Calculated properties

Crystal; System; Theory; Remark; Trap level Et − Ev (-/2-) [eV]; Linear pressure coefficient of ε(-1/-2) − E_VBM [meV/GPa]; Pressure coefficient of the energy separation from the (-1/-2) level up to the CBM [meV/GPa]
hafnon (HfSiO4); B-Si pair (BSi–SiHf), ground-state configuration in each charge state; DFT-HSE06; not checked against measurements; 5.79; 72; -48